Task: estimate the r²SCAN result for a V_O–F complex near the o-Hf0.5Zr0.5O2(100)/a-SiO2 interface (5.9 Å into the orthorhombic Hf0.5Zr0.5O2 from interface 1) (remark: one site in one model; not checked against measurements).
Answer: binding energy (positive if bound) relative to interstitial F 3.5 Å into the orthorhombic Hf0.5Zr0.5O2 (Fermi level at the VBM of orthorhombic Hf0.5Zr0.5O2) 3.74 eV, binding energy (positive if bound) relative to interstitial F 3.5 Å into the orthorhombic Hf0.5Zr0.5O2 (Fermi level at mid-gap of orthorhombic Hf0.5Zr0.5O2) 3.74 eV and binding energy (positive if bound) relative to interstitial F 3.5 Å into the orthorhombic Hf0.5Zr0.5O2 (Fermi level at the CBM of orthorhombic Hf0.5Zr0.5O2) 0.74 eV

Task: estimate the HSE06 on r²SCAN geometries result for a Ga atom (bonded to 4 O; 2.98 Å from the defect) at interstitial H (charge -1; as a hydroxyl; nearest metals Ga at 2.4 Å, Ga at 2.5 Å, In at 2.6 Å, Ga at 3.0 Å and Ga at 3.1 Å) in In-Ga-O in the amorphous phase (In:Ga at. ratio 1:5) (remark: such values missed their lab check; a learned potential made the glass; metals trap two of the electrons, and in HSE06 such forms are almost never as stable as charge +1).
Answer: ⁷¹Ga QCC (C_Q) -13.2 MHz

Q: What does ωB97X-D3(BJ) give for the gas-phase oxidative addition Ru(cod)(CO)2 + CH3CH2I → Ru(C2H5)(cod)I(CO)2 (cod: 1,5-cyclooctadiene)?
A: The activation entropy at 298 K and 1 bar relative to the separated reactants on the singlet surface is -196.0 J/(mol K) and the change in zero-point energy on going from the free reactants to the singlet transition state is 1.8 kJ/mol.

Q: What does r²SCAN+rVV10 on rev-vdW-DF2 geometries give for an ordered monolayer of the amine C4H11N (R-NH2 → RNH2*, R = butyl) on bare Au(111) surface (5.49 molecules per nm², 2 per cell) (remark: this kind of calculation missed its lab check; such changes were mostly too negative; without the herringbone reconstruction; not every molecule is bonded to the surface)?
A: The Φ_coated − Φ_uncoated is -2.18 eV.